First-principles data

Task: estimate the r2SCAN+U result for MoCa2Li3O6 [C2/m, #12].
Answer: electron mass (along b) 15 m_e, electron mass (at 4° from [101]) 16 m_e and electron mass (at 7° from [10−1]) 47 m_e

Q: What does r2SCAN+rVV10 give for NpCs2O2Cl4 [I4/mmm, #139]?
A: The sizes of spin moments (with spin-orbit coupling, Np) is 0.76 μB and the net spin moment (with spin-orbit coupling) is 0.94 μB per formula unit.